Calculated properties

A C atom (in C3H6O; bonded to O and 2 C, and to O of the surface) of reacted acetone (inserted into a surface Si-O bond) on dehydrated amorphous SiO2 surface exposing strained silicon atoms and bearing 1.4 free OH groups per square nanometer (surface coverage 0.69 nm⁻²) was studied in PBEsol ΔSCF on r²SCAN+rVV10 geometries (remark: not checked against measurements; one small patch, and a learned potential made the glass; the surface is metastable, as it has a lower form; other products may be lower), where its core-level C 1s binding-energy shift (relative to C bonded to O and 2 C in gaseous acetone) equals 0.38 eV.
Within PBEsol ΔSCF on r²SCAN+rVV10 geometries, a C atom (bonded to H, O and 2 C) of intact adsorbed iPrOH on 0.5 ML O(3-fold hollow)/Mo(110)-(2×1) (surface coverage 0.89 nm⁻²) (remark: not checked against measurements) is found to have a core-level C 1s binding-energy shift (relative to C bonded to H, O and 2 C in gaseous iPrOH, after adding the adsorbate-free surface's work function) of -0.39 eV.
A C atom (bonded to 2 H and 2 C; C-C 1.52 to 1.53 Å) of intact adsorbed BuPO3H2 on (-111)-oriented monoclinic HfO2 after surface hydroxylation (2.3 × 10¹⁴ terminal and 2.3 × 10¹⁴ bridging OH groups/cm²) (surface coverage 0.76 nm⁻²) was studied in PBEsol ΔSCF on r²SCAN+rVV10 geometries (remark: not checked against measurements; at best metastable, as a reacted form is lower), where its core-level C 1s binding-energy shift (relative to C bonded to 2 H and 2 C in gaseous BuPO3H2, 1.52 and 1.52 Å from its heavy neighbours) equals -1.14 eV.
Within PBEsol ΔSCF on r²SCAN+rVV10 geometries, a C atom (in C6H5S; bonded to H and 2 C, and to Ru of the surface; C-C 1.44 to 1.45 Å, C-surface Ru 2.20 Å; one of 3 alike) of reacted PhSH (split into C6H5S (on O and Ru) and H (on Ru)) on Ru(0001) slab with an ordered (2×2) overlayer of O adatoms in threefold hcp positions (¼ monolayer) (surface coverage 0.99 nm⁻²) (remark: not checked against measurements; other products may be lower) is found to have a core-level C 1s binding-energy shift (relative to C bonded to H and 2 C in gaseous PhSH, 1.39 and 1.39 Å from its heavy neighbours, after adding the adsorbate-free surface's work function) of -1.10 eV.
Within r²SCAN ΔSCF on r²SCAN+rVV10 geometries, a C atom (bonded to 2 H, C and S) of intact adsorbed BuSH on clean CoSi2(111) with the surface stacking sequence Si/Co/Si (surface coverage 0.91 nm⁻²) (remark: not checked against measurements) is found to have a core-level C 1s binding-energy shift (relative to C bonded to 2 H, C and S in gaseous BuSH, after adding the adsorbate-free surface's work function) of -1.29 eV, an initial-state part of the C 1s shift (relative to C bonded to 2 H, C and S in gaseous BuSH, after adding the adsorbate-free surface's work function) of 1.23 eV and a final-state (screening) part of the C 1s shift (relative to C bonded to 2 H, C and S in gaseous BuSH, after adding the adsorbate-free surface's work function) of -2.52 eV.
A C atom (bonded to 3 H and C; one of 3 alike) of intact adsorbed GaEt3 on amorphous InGaZnO4 with 6.9 OH per nm² (coverage 0.86 per nm²) was studied in r²SCAN ΔSCF on r²SCAN+rVV10 geometries (remark: not checked against measurements; one small patch, and a learned potential made the glass; the surface is metastable, as it has a lower form), where its C 1s chemical shift ΔEb against C with 3 H and one C as neighbours in triethylgallium vapour equals -1.10 eV, its initial-state part of the C 1s shift (relative to C bonded to 3 H and C in gaseous GaEt3) equals -0.08 eV and its final-state (screening) part of the C 1s shift (relative to C bonded to 3 H and C in gaseous GaEt3) equals -1.02 eV.
A C atom (in CH3; bonded to 3 H, and to Si of the surface) of reacted ZnMe2 (split into CH3Zn (on Si) and CH3 (on Si)) on bare (100)-oriented silicon surface with asymmetric dimers in a primitive (2×2) pattern (surface coverage 0.85 nm⁻²) was studied in r²SCAN ΔSCF on r²SCAN+rVV10 geometries (remark: not checked against measurements; other products may be lower), where its core-level C 1s binding-energy shift (relative to C bonded to 3 H and Zn in gaseous ZnMe2) equals -0.38 eV, its initial-state part of the C 1s shift (relative to C bonded to 3 H and Zn in gaseous ZnMe2) equals 1.40 eV and its final-state (screening) part of the C 1s shift (relative to C bonded to 3 H and Zn in gaseous ZnMe2) equals -1.78 eV.
Within r²SCAN ΔSCF on r²SCAN+rVV10 geometries, a C atom (bonded to 3 H and C; C-C 1.48 Å) of intact adsorbed acetone on amorphous Al2O3 with a surface OH density of 7.2 nm⁻² (surface coverage 0.90 nm⁻²) (remark: not checked against measurements; one small patch, and a learned potential made the glass; the surface is metastable, as it has a lower form) is found to have a core-level C 1s binding-energy shift (relative to C bonded to 3 H and C in gaseous acetone) of -0.40 eV, an initial-state part of the C 1s shift (relative to C bonded to 3 H and C in gaseous acetone) of 0.58 eV and a final-state (screening) part of the C 1s shift (relative to C bonded to 3 H and C in gaseous acetone) of -0.98 eV.